Crystal & Symmetry & Method & Theoretical electronic band gap [eV] \\
\hline
RhPt2Ga2 & P-3m1, trigonal & PBEsol & 0.00 \\